Computed values

Crystal & Space group & Case & Theory & Remark & e²qQ/h for ⁶⁹Ga [MHz] & Integrated spin magnetization in the atom's Voronoi volume [electrons] \\
\hline
wurtzite GaN & P6$_3$mc, no. 186 & germanium substitutional on nitrogen (GeN), charge 0, spin 1/2, about C1 symmetry, nucleus: Ga with 3 N at 1.91 to 1.93 Å and 1 Ge at 2.33 Å, 2.33 Å from the atom with the most spin & DD-PBE0 on HSE06 geometries & - & 33.6 & 0.154 \\
monoclinic Ga$_2$O$_3$ & - & phosphorus substitutional on oxygen (PO), charge 0, spin 1/2, on the O site with 3 Ga at a mean 1.91 Å, about Cs symmetry, nucleus: Ga with 3 O at 1.83 to 1.84 Å and 1 P at 2.20 Å, 2.2 Å from the atom with the most spin & r2SCAN on HSE06 geometries & this charge is never the stable one & 6.91 & 0.008 \\
InGaZnO$_4$ & P2/m, no. 10 & vacancy-gallium pair (VIn–GaZn), Ga and Zn ordered in rows, charge -1, spin 1/2, on the In site with 6 O at a mean 2.19 Å, about Cs symmetry, nucleus: Ga with 4 O at 1.81 to 1.90 Å, part of the defect, 5.72 Å from the atom with the most spin & DD-PBE0 on HSE06 geometries & - & -12.8 & 0.000 \\